- Ti5In (P-62m, No. 189), +1% biaxial strain in the (0001) plane: SevenNet-l3i5 (machine-learned potential) ΔE vs. the undeformed cell 1.220 meV atom⁻¹, average in-plane stress (σ_xx + σ_yy)/2 (tensile > 0) 1.106 GPa
- magnesium germanium nitride (MgGeN2) (R3m, No. 160), -0.5% uniaxial strain along [0001]: r2SCAN ΔE vs. the undeformed cell 0.326 meV atom⁻¹, uniaxial stress (+ tensile, − compressive) -1.521 GPa
- Sn2PtS3Se3 (P3m1, No. 156), -2.4% uniaxial strain along [0001]: r2SCAN+D3(BJ) ΔE vs. the undeformed cell 1.124 meV atom⁻¹, uniaxial stress (+ tensile, − compressive) -0.672 GPa
- LaCu4In (F-43m, No. 216), +2% biaxial strain in the (001) plane: vdW-DF3-opt1 ΔE vs. the undeformed cell 3.661 meV atom⁻¹, average in-plane stress (σ_xx + σ_yy)/2 (tensile > 0) 2.250 GPa
- zinc cyanamide (ZnCN2) (R-3m, No. 166), -2.4% biaxial strain in the (11-20) plane, other dimensions held: r2SCAN ΔE vs. the undeformed cell 15.49 meV atom⁻¹, average in-plane stress (σ_xx + σ_yy)/2 (tensile > 0) -10.08 GPa
- ZrNbRe2 (P4/mmm, No. 123), +3.38% shear strain between [100] and [001]: PET-OMAD-S (machine-learned potential) ΔE vs. the undeformed cell 4.401 meV atom⁻¹, tangential stress 2.558 GPa
- Sc2FeRuIn2 (Amm2, No. 38), +1.2% uniaxial strain along [100]: r2SCAN ΔE vs. the undeformed cell 1.300 meV atom⁻¹, uniaxial stress (+ tensile, − compressive) 1.964 GPa
- magnesium oxide (MgO), +1.5% uniaxial strain along [111]: PBEsol ΔE vs. the undeformed cell 2.139 meV atom⁻¹, uniaxial stress (+ tensile, − compressive) 4.954 GPa
- antimony trioxide (Sb2O3) (P21/c, No. 14), -1.2% biaxial strain in the (010) plane: LDA ΔE vs. the undeformed cell 1.791 meV atom⁻¹, average in-plane stress (σ_xx + σ_yy)/2 (tensile > 0) -1.493 GPa
- BeZnTe2 (P3m1, No. 156), -2.25% biaxial strain in the (0001) plane, other dimensions held: r2SCAN ΔE vs. the undeformed cell 11.68 meV atom⁻¹, average in-plane stress (σ_xx + σ_yy)/2 (tensile > 0) -3.328 GPa
- chalcopyrite CdSnAs2 (I-42d), +3% uniaxial strain along [110]: HSE06 ΔE vs. the undeformed cell 5.432 meV atom⁻¹, uniaxial stress (+ tensile, − compressive) 1.941 GPa
- trigonal Se (P3121), +4.5% biaxial strain in the (0001) plane, other dimensions held: r2SCAN+D3(BJ) ΔE vs. the undeformed cell 7.331 meV atom⁻¹, average in-plane stress (σ_xx + σ_yy)/2 (tensile > 0) 0.910 GPa
- SrCu2O2 (I41/amd, No. 141), -1.6% uniaxial strain along [110]: rigid-ion Morse (force field) (remark: doubtful: it relaxed to a cell whose proportions differ from the given one's by over 8%) ΔE vs. the undeformed cell 0.528 meV atom⁻¹, uniaxial stress (+ tensile, − compressive) -0.768 GPa
- zinc blende aluminum phosphide (F-43m, No. 216), -2.4% biaxial strain in the (111) plane, other dimensions held: SevenNet-l3i5 (machine-learned potential) ΔE vs. the undeformed cell 16.71 meV atom⁻¹, average in-plane stress (σ_xx + σ_yy)/2 (tensile > 0) -5.643 GPa
- In3Ga3P4Sb2 (P3m1), +4.5% shear strain between [11-20] and [1-100]: PET-OMat-S (machine-learned potential) ΔE vs. the undeformed cell 4.781 meV atom⁻¹, tangential stress 1.272 GPa
- rhombohedral lanthanum ferrite, +2.4% biaxial strain in the (0001) plane, other dimensions held: PBEsol (remark: doubtful) ΔE vs. the undeformed cell 14.26 meV atom⁻¹, average in-plane stress (σ_xx + σ_yy)/2 (tensile > 0) 7.995 GPa
- ordered AgScS1.5Se0.5 (C2, No. 5), +1% biaxial strain in the (001) plane: PET-OMAD-S (machine-learned potential) ΔE vs. the undeformed cell 0.650 meV atom⁻¹, average in-plane stress (σ_xx + σ_yy)/2 (tensile > 0) 0.433 GPa
- Cs2LiInCl6 (P-3m1, No. 164), +1.5% uniaxial strain along [1-100], other dimensions held: PET-OMat-S (machine-learned potential) ΔE vs. the undeformed cell 0.465 meV atom⁻¹, uniaxial stress (+ tensile, − compressive) 0.307 GPa
- MgGa2SiN4 (I-42m, No. 121), -3% biaxial strain in the (001) plane: PBEsol ΔE vs. the undeformed cell 14.84 meV atom⁻¹, average in-plane stress (σ_xx + σ_yy)/2 (tensile > 0) -7.413 GPa
- IrSnTe (P21/c), -4.5% biaxial strain in the (001) plane, other dimensions held: PBEsol (remark: doubtful: two programs disagree under PBEsol) ΔE vs. the undeformed cell 98.12 meV atom⁻¹
- 15R-silicon carbide (R3m, No. 160), +1.6% uniaxial strain along [11-20], other dimensions held: PBEsol ΔE vs. the undeformed cell 3.977 meV atom⁻¹, uniaxial stress (+ tensile, − compressive) 7.595 GPa
- GaAlS2Se (Cm, No. 8), -2.4% uniaxial strain along [010]: PBEsol ΔE vs. the undeformed cell 4.047 meV atom⁻¹, uniaxial stress (+ tensile, − compressive) -2.371 GPa
- stannite copper zinc germanium sulfide, -1% biaxial strain in the (001) plane: r2SCAN ΔE vs. the undeformed cell 1.191 meV atom⁻¹, average in-plane stress (σ_xx + σ_yy)/2 (tensile > 0) -1.047 GPa
- chalcopyrite CuGaSe2 (I-42d), -0.8% uniaxial strain along [100]: PBEsol ΔE vs. the undeformed cell 0.228 meV atom⁻¹, uniaxial stress (+ tensile, − compressive) -0.421 GPa
- CdIr2Sn2 (P-3m1, No. 164), +2% biaxial strain in the (0001) plane: CHGNet 0.3.0 (machine-learned potential) ΔE vs. the undeformed cell 2.722 meV atom⁻¹, average in-plane stress (σ_xx + σ_yy)/2 (tensile > 0) 0.625 GPa
- gold (Au), -1.5% biaxial strain in the (111) plane: PBEsol (remark: doubtful) ΔE vs. the undeformed cell 3.724 meV atom⁻¹
- Rb2BiSbO4 (C2, No. 5), -1.5% uniaxial strain along [100]: CHGNet 0.3.0+D3(BJ) (machine-learned potential) ΔE vs. the undeformed cell 0.383 meV atom⁻¹, uniaxial stress (+ tensile, − compressive) -0.415 GPa
- CuAgGeS2Te (Cm, No. 8), -1.5% biaxial strain in the (010) plane: PBEsol ΔE vs. the undeformed cell 3.634 meV atom⁻¹, average in-plane stress (σ_xx + σ_yy)/2 (tensile > 0) -1.746 GPa
- ordered In0.8Ga0.2P0.4Sb0.6 (R3m, No. 160), +2.4% biaxial strain in the (0001) plane: PET-OMat-S (machine-learned potential) ΔE vs. the undeformed cell 9.442 meV atom⁻¹, average in-plane stress (σ_xx + σ_yy)/2 (tensile > 0) 1.989 GPa
- YSc2InN4 (I4/mmm, No. 139), +2% uniaxial strain along [110]: PBEsol ΔE vs. the undeformed cell 4.447 meV atom⁻¹, uniaxial stress (+ tensile, − compressive) 5.726 GPa
- CdZn2SeTe2 (P2, No. 3), +2.4% uniaxial strain along [010]: LDA ΔE vs. the undeformed cell 2.947 meV atom⁻¹, uniaxial stress (+ tensile, − compressive) 1.622 GPa
- AgCuIn2Se4 (I-4, No. 82), +4.5% shear strain between [001] and [100]: PBEsol ΔE vs. the undeformed cell 4.043 meV atom⁻¹, tangential stress 1.137 GPa